Within r2SCAN-D4//ωB97X-D3(BJ), the gas-phase dissociation SiH3(CH2Ph) → SiH2(CH2Ph) + H (remark: not checked against measurements) is found to have a bond strength (BDE, 0 K) of 3.71 eV.

Within B2GP-PLYP-D3(BJ)//ωB97X-D3(BJ), the gas-phase dissociation In(acac) → In + acac (acac: acetylacetonato) (remark: not checked against measurements) is found to have a bond strength (BDE, 0 K) of 4.04 eV.

the gas-phase dissociation YH(vinyl)2 → YH(vinyl) + C2H3 was studied in r2SCAN-D4//ωB97X-D3(BJ) (remark: not checked against measurements), where its bond strength (BDE, 0 K) equals 3.31 eV.

the gas-phase dissociation MoO2Cl(OMe) → MoOCl(OMe) + O was studied in r2SCAN-D4//ωB97X-D3(BJ) (remark: not checked against measurements), where its bond strength (BDE, 0 K) equals 6.64 eV.